Computed values

Q: What does r²SCAN give for substitutional Li on the Zn site (Li<sub>Zn</sub>) in Ga<sub>3</sub>Zn<sub>3</sub>V (R-3m) (1 in 12)?
A: The lattice constant a is 5.266 Å, the lattice constant c is 13.61 Å, the mean distance from the doped site to its 10 nearest neighbours is 2.697 Å and the change in volume per atom is 0.306 %.

Task: estimate the HSE result for the (001) surface of CaTl2Br4 (C2/m) (15.8 Å film).
Answer: calculated smallest direct gap 4.414 eV